DFT results

With r²SCAN, we obtain for Pb_Al in BaMgPdAl (R3m) (1 out of 8) a density of electronic states g(E) within roughly 0.4 eV on either side of the Fermi level of 0.652 states/eV per atom.